First-principles data

- rhombohedral NiVF6 (space group R-3), fixed NiWF6 cell: HSE06 magnetic moment 0.38 μB/atom
- monoclinic ZnV2Te4 (space group C2/m): PBEsol+SOC magnetic moment 0.58 μB/atom
- orthorhombic YMn2Si2 (space group Fmmm): vdW-DF-cx magnetic moment 0.72 μB/atom
- rhombohedral Na2MoBr6 (space group R-3): HSE06 magnetic moment 0.22 μB/atom